{"compound": "Rb2ZrAt6", "space_group": "Fm-3m", "method": "r2SCAN shifted to the HSE06 gap+SOC", "direct absorption coefficient at 589 nm [per μm]": 24, "photovoltaic efficiency limit of a 0.5 μm film from direct optical transitions [%]": 30.3}